At the r²SCAN with semicore states level, a Zn atom (bonded to 4 O at 1.89 to 2.14 Å) in glassy InGaZnO₄ (defect-free, quenched sample 6) (remark: such values missed their lab check; a learned potential made the glass) shows a C_Q(⁶⁷Zn) of 20.9 MHz.